First-principles data

* bare (110) face of molybdenum, inhibitor layer of 3-hexyne (bound by hexyne → C6H9* + ½ H2), surface cell area 1.54 nm², 0.7 molecules nm⁻²: r²SCAN+rVV10 mean interatomic distance of the C-Mo bonds to the surface 2.25 Å, average Bader partial charge of the largest surface-bound fragment of a molecule -1.27 e, Δμ per cell vs. the uninhibited surface (positive for positive end outward) 0.38 e Å
* one Li atom on free-standing pristine monolayer 1H-MoTe2, at the transition state for passing through: r²SCAN+rVV10 energy penalty for distorting the sheet 1.17 eV
* gas-phase electron-impact dissociative ionization RuFCl + e⁻ → Cl⁺ + RuF + 2e⁻: CCSD(T)//ωB97X-D3(BJ) (remark: not checked against measurements) thermochemical threshold at 0 K 17.27 eV
* a-In–Ga–Zn–O with cation ratio In:Ga:Zn = 1:3:6, O atom (bonded to 1 Ga and 3 Zn at 1.83 to 2.25 Å), defect-free, melt-quenched sample 1: LAK on r²SCAN geometries (remark: such values missed their lab check; a learned potential made the glass) C_Q(¹⁷O) 2.43 MHz